Simulation summary

We ran DFT-PBE on La<sub>5</sub>Si<sub>3</sub> [I4/mcm] and found that its spin moment per La atom is 0.00 μB.
When C15 LaRu<sub>2</sub> is calculated with HSE06+D3, the spin moment per La atom is 0.00 μB and the spin moment per Ru atom is 0.00 μB.
When double hexagonal close-packed lanthanum is calculated with vdW-DF2, the spin moment per La atom is 0.00 μB.